Simulation summary

Compound & Space group & Theory & ΔE$_f$ [eV/atom] \\
\hline
Sn$_3$TeSe$_5$ & P3m1, trigonal & rVV10 & -0.3 \\